{"compound": "cubic Rh", "space_group": "Fm-3m, #225", "system": "bound pair of Rh vacancies", "method": "GGA-PBEsol", "remark": "the same calculation in r2SCAN missed its lab check on diffusion in compounds, but not in pure metals", "E_form [eV]": 4.06}
{"compound": "the gas-phase ligand exchange MoOF4 + Al(CH3)3 → MoO(CH3)F3 + Al(CH3)2F", "method": "ωB97M-V//ωB97X-D3(BJ)", "remark": "not checked against measurements", "enthalpy of reaction at 298 K [kJ/mol]": -84.2, "reaction Gibbs energy ΔrG at 100 °C and 1 bar [kJ/mol]": -90.9, "reaction Gibbs energy ΔrG at 200 °C and 1 bar [kJ/mol]": -93.2, "reaction Gibbs energy ΔrG at 300 °C and 1 bar [kJ/mol]": -95.5, "reaction Gibbs energy ΔrG at 400 °C and 1 bar [kJ/mol]": -97.8}
{"compound": "fluorinated (0001)-oriented alpha-phase Al2O3, fluorine areal density 15.3×10¹⁴ cm⁻²", "system": "reaction AlI3* → Al vacancy + AlI3(g) at a top Al atom (originally bonded to 3 O and 3 F), 1.37 nm² supercell", "method": "ωB97M-V//r2SCAN+rVV10", "remark": "not checked against measurements", "desorption energy (E_des) of the etch product [eV]": 1.04}
{"compound": "O_i in a-In-Ga-Zn-O (In:Ga:Zn = 3:2:1)", "system": "at a site where it rests at charge 0 as a peroxide ion, with O bonded to Ga at 1.94 Å, Ga at 2.00 Å, and O bonded to Zn at 1.97 Å, Zn at 2.35 Å", "method": "HSE06 (relaxed in HSE06)", "remark": "a learned potential made the glass; not checked against measurements, and a related check on crystals missed; one site in one model", "effective correlation energy U [eV]": -0.34}
{"compound": "reactant complex of the gas-phase reaction Hf(CH3O)3Cp + Si(OH)(CH3)(OSiH3)2 → Hf(OSi(CH3)(OSiH3)2)(CH3O)2Cp + CH3OH", "system": "singlet; second reactant: a molecular model of a silanol beside a methyl; surface modeled: a low-k organosilicate", "method": "PBE0-D3(BJ)//ωB97X-D3(BJ)", "remark": "not checked against measurements", "enthalpy change from the free reactants at 298 K [kJ/mol]": -52.2}
{"compound": "*TiCl3 → *TiCl2 + *Cl on the N/Ti-terminated TiN(100) facet", "method": "rev-vdW-DF2", "titanium-chlorine distance in the activated complex (bond being broken) [Å]": 3.52, "TS imaginary mode frequency with a frozen slab (absolute value) [cm-1]": 55, "net Bader charge of the adsorbate at the transition state [e]": -0.71, "ZPE(TS) − ZPE(reactant state) [eV]": -0.01}
{"compound": "Mo(NH3)Br* → Mo(NH2)Br* + H* on the Mo/N-terminated β-Mo2N(001) surface", "method": "RPBE//rev-vdW-DF2", "remark": "this method puts whole depositions too far uphill; the program warned about an electronic state", "reaction energy with each species adsorbed separately [eV]": -0.74}
{"compound": "a-InGaZnO4", "system": "Ga atom (bonded to 4 O; 2.73 Å from the defect) at interstitial H (charge -1; as a hydroxyl; nearest metals Zn at 2.4 Å, Ga at 2.5 Å, Ga at 2.7 Å, Zn at 2.9 Å and Zn at 2.9 Å)", "method": "HSE06 on r2SCAN geometries", "remark": "such values missed their lab check; a learned potential made the glass; it may ionize in a larger cell; metals trap two of the electrons, and in HSE06 such forms are almost never as stable as charge +1", "⁷¹Ga quadrupole coupling constant (C_Q) [MHz]": 17.2}
{"compound": "Pd(NH2OH)(H2O)3²⁺ (aq)", "system": "square planar, singlet, ligand bound by 1 amine N, protonated at O on N; ligand, in any protonation state: hydroxylamine", "method": "ωB97M-V/SMD//B3LYP-D4 with no outer waters", "Pd–N(amine) Wiberg bond index": 0.50, "lowest Wiberg index between palladium and an aqua ligand": 0.26, "largest Wiberg index between palladium and any aqua ligand": 0.31}
{"compound": "SiCl2 adsorbed on Si-terminated tetragonal MoSi2(112)", "method": "rev-vdW-DF2", "shortest Si_ads–Si_surf distance [Å]": 2.28, "nearest surface Mo distance from adsorbate Si [Å]": 2.53, "longest Cl-Si bond length in the adsorbate [Å]": 2.10}
{"compound": "gaseous GaMe2(CH2Ph)", "system": "name: (benzyl)dimethylgallium", "method": "ωB97M-V//ωB97X-D3(BJ)", "cation energy change on optimisation from the neutral molecule's geometry [eV]": -0.61}
{"compound": "amorphous 5:1:3 indium-gallium-zinc oxide", "system": "O atom (bonded to 3 In and 1 Zn at 1.95 to 2.29 Å), non-defective cell, melt-quench realization 1", "method": "r²SCAN", "remark": "such values missed their lab check; a learned potential made the glass", "C_Q(¹⁷O) [MHz]": -2.19, "EFG asymmetry parameter η": 0.78}
{"compound": "lone bismuth atom on a free-standing one-layer 1H-WS2 membrane with a top-side S vacancy dimer", "method": "r2SCAN+rVV10", "remark": "this method missed its lab check", "maximum binding energy over all sites, relative to the free atom (positive = bound) [eV]": 2.75, "transition-state energy for penetration relative to the free atom [eV]": 5.14, "E_f at the lowest-energy site (μ_Bi = bulk Bi) [eV]": -0.20, "ETS for penetration vs. bulk Bi [eV]": 7.68, "energy at the global minimum site vs. adatom on the pristine sheet [eV]": -2.47, "energy at the through-sheet saddle point with respect to an adatom on the defect-free sheet [eV]": 5.41}
{"compound": "Si-terminated TaSi2(10-12) with an adlayer of CN", "system": "supercell area of 1.53 nm²", "method": "rev-vdW-DF2", "remark": "the surface itself rearranges; may be far too high, as forms that rebuild the surface were set aside", "work function of the adsorbate-covered surface at 11.8 per nm² [eV]": 7.89, "layer-averaged Bader charge of the adsorbates at a surface density of 11.8 nm⁻² [e]": -1.43}
{"compound": "tetragonal (P42/nmc) Hf0.5Zr0.5O2 with Cr on 18.8% of the cation sites and compensating vacancies on 4.69% of the O sites", "system": "stress-free, one quasi-random Hf13Zr13Cr6O61 cell", "method": "HSE", "remark": "not checked against measurements; the tetragonal cell is distorted, and is tetragonal only on average", "computed band gap (counting any defect levels) [eV]": 3.35}
{"compound": "amorphous In-Ga-Zn oxide (In:Ga:Zn = 1:1:2)", "system": "O atom (bonded to 1 Ga and 2 Zn; 1.70 Å from the defect) at an O vacancy holding two H (charge +2; as one H on metal and a hydroxyl; the missing O was bonded to 1 In and 3 Zn; nearest metals Zn at 2.0 Å, Zn at 2.0 Å, In at 2.1 Å, Zn at 2.4 Å and Zn at 3.6 Å)", "method": "r²SCAN", "remark": "not checked against measurements; a learned potential made the glass; without the cell's charged background, about 0.2 eV higher per unit of positive charge; with the core hole its sign may differ", "O 1s binding energy shift without final-state effects, relative to the O average in the defect-free film [eV]": 0.64, "initial-state oxygen 1s core-electron binding energy minus that of the same atom without the defect [eV]": 0.73}